{"compound": "PdAl", "space_group": "P2_13", "system": "Ru substitutional on Pd (Ru_{Pd}), 1 in 16", "method": "OFR2", "substitution energy [eV]": 0.99}
{"compound": "Ru7Co5", "space_group": "P3m1", "method": "LDA", "remark": "not the ground state", "density of states within about 0.4 eV of the Fermi energy [states/eV per atom]": 1.144, "degree of spin polarisation around EF [%]": -8.02, "highest spin magnetic moment among all atomic sites [μB]": 1.419}